Computed values

Formula; System; Functional; Remark; Result
boron atom adsorbed on the (111) surface of rhodium; B coverage 1.8 atoms/nm², lowest-energy site; BEEF-vdW on rescaled rev-vdW-DF2 geometries; the same calculation in rev-vdW-DF2 missed its lab check on pure metals; adsorption energy of B relative to gas-phase BH₃ − 3/2 H₂ (negative = exothermic) -1.02 eV
one H2O molecule on free-standing monolayer h-BN with a ten-atom hole (two fused rings) whose 8 rim atoms each carry one H; the relaxed defect's two sides differ, and one is called the upper; HSE06-D3(BJ) on r2SCAN+rVV10 geometries; "r2SCAN+rVV10 missed its lab check on the few such cases measured; the molecule can also react with the sheet"; adsorption energy (in its physisorption well on the upper side, negative if bound) -0.300 eV